Simulation summary

Compound & Space group & Theory & Remark & Energy of formation [eV/atom] \\
\hline
AgCuAl2S2Te2 & C2 & optPBE-vdW & - & -0.60 \\
WMoRuCu & Pmm2 & DFT-PBEsol & - & 0.15 \\
In$_{2}$CF$_{2}$ & P$\bar{3}$m1 & rVV10 & - & -0.85 \\
HfAuAl & F$\bar{4}$3m & DFT-PBEsol & - & -0.55 \\
NbAgGa2 & P4/mmm & DFT-r2SCAN & - & -0.18 \\
Ti4AuZn & P4/mmm & DFT (LDA) & doubtful: it includes the strain energy of another functional's geometry & -0.28 \\
H2ScBr5 & P1 & rVV10 & - & -1.15 \\
HfCl2Br2 & P2/c & PET-OMat-S+D3(BJ) (machine-learned potential) & - & -1.93 \\
LiVOsGe & F$\bar{4}$3m & DFT (LDA) & - & -0.32 \\
Na$_{2}$RbPS$_{4}$ & I$\bar{4}$2m & SG4 & - & -0.88 \\
Pt$_{3}$Ag$_{2}$ & P$\bar{3}$m1 & DFT-PBEsol & - & 0.00 \\
InGa$_{4}$P$_{5}$ & R3m & DFT-r2SCAN & - & -0.47 \\